Simulation summary

1. monoclinic HfO2 (space group P21/c), Ti on Hf's site next to interstitial O, charge -1, spin 1/2, about C1 symmetry, nucleus: Ti with 7 O at 1.86 to 2.52 Å, part of the defect, 3.61 Å from the atom with the most spin: PBEsol on HSE06 geometries (remark: this charge is never the stable one) net spin on the atom (in its Voronoi cell) -0.001 electrons
2. monoclinic ZrO2 (space group P21/c), Ta on Zr's site next to Y on Zr's site, charge -1, spin 1/2, about C1 symmetry, nucleus: Y with 7 O at 2.18 to 2.37 Å, part of the defect, 3.34 Å from the atom with the most spin: PBEsol on HSE06 geometries net spin on the atom (in its Voronoi cell) 0.001 electrons
3. diamond cubic silicon, pair made of a substitutional platinum atom and a lithium interstitial (Pt_Si–Liᵢ), charge -1, spin 1, about Cs symmetry, nucleus: Si with 1 Pt at 2.33 Å, 3 Si at 2.34 to 2.35 Å and 1 Li at 2.63 Å, 2.33 Å from the atom with the most spin: r²SCAN on HSE06 geometries (remark: the ground state is unsure; sensitive to the k-mesh) net spin on the atom (in its Voronoi cell) 0.119 electrons
4. 4H-silicon carbide (space group P6₃mc, No. 186), pair made of aluminum substituting for silicon and chlorine substituting for carbon (Al_Si–Cl_C), 4H polytype, charge +1, spin 1/2, on the hexagonal site of C and the hexagonal site of Si, about Cs symmetry, nucleus: Si with 4 C at 1.88 to 1.90 Å and 1 Si at 2.62 Å, 2.62 Å from the atom with the most spin, mean of 2 alike: HSE06 hybrid DFT net spin on the atom (in its Voronoi cell) 0.051 electrons, net s spin on the atom (in its PAW sphere) 0.003 electrons, net p spin on the atom (in its PAW sphere) 0.002 electrons, net d spin on the atom (in its PAW sphere) 0.013 electrons